DFT results

Ge(100)-(2×1) with every dimer capped by one OH and one H, the OH groups aligned on one side of the row, surface Ge atom (bonded to 3 Ge, and to Cl of the adsorbate; 1.7 Å below the adsorbate-free surface's top heavy atom) beside reacted HCl (split into Cl (on Ge) and H2O (with OH from the slab, with no bond to the surface)), adsorbate coverage of 0.78 per nm² by r2SCAN ΔSCF on r2SCAN+rVV10 geometries (remark: a 3p hole stands in for the 3d one; other products may be lower) -> core-level Ge 3d5/2 binding energy (from the vacuum level of the adsorbate-free surface, calibrated to one measured line) 34.50 eV, core-level Ge 3d5/2 binding-energy shift (relative to the substrate's own line) 0.66 eV, initial-state part of the Ge 3d5/2 shift (relative to the substrate's own line) 0.50 eV, final-state (screening) part of the Ge 3d5/2 shift (relative to the substrate's own line) 0.16 eV